tetragonal GeO2, (Si_Ge–N_O) defect complex, charge 0, spin 1/2, about C2v symmetry, nucleus: Ge with 6 O at 1.88 to 1.93 Å, 4.41 Å from the atom with the most spin / HSE06 hybrid DFT / ⁷³Ge quadrupolar coupling constant: 17.6 MHz / nuclear quadrupole coupling asymmetry η: 0.70 / net unpaired spin inside the atomic Voronoi polyhedron: -0.001 electrons